We ran DFT-r2SCAN on the trigonal Cu4ZnAl5 (11-20) surface [#164] and found that its workfunction is 4.66 eV.